monoclinic Ti4CN2O (P2/m)
functional: LDA
atomic volume: 9.3 Å^3/atom

hexagonal AuIrO2 (P63/mmc)
functional: LDA
compression modulus: 223 GPa

orthorhombic Li2TiO3 (Imm2)
functional: PBEsol
compression modulus: 115 GPa

orthorhombic In4AuSb5 (Imm2)
functional: r2SCAN+D3(BJ)
remark: doubtful: it includes the strain energy of another functional's geometry
E_f: -0.09 eV per atom